When the a-Al₀.₈Sc₀.₂O₁.₅/Si interface is calculated with dielectric-dependent PBE0 (remark: a learned potential made the glass; this method failed its lab check), the calculated insulator bandgap Eg is 6.983 eV.